Task: estimate the HSE06 hybrid DFT result for Pt on Mg's site in rutile MgF2 (space group P42/mnm) (remark: this charge state isn't settled).
Answer: nearest-neighbor Pt-F distance (charge state -1) 2.13 angstrom, off-center displacement of Pt (charge state -1) 0.00 angstrom, nearest-neighbor Pt-F distance (charge state -2) 1.97 angstrom, off-center displacement of Pt (charge state -2) 1.16 angstrom, nearest-neighbor Pt-F distance (charge state -4) 2.56 angstrom and off-center displacement of Pt (charge state -4) 1.71 angstrom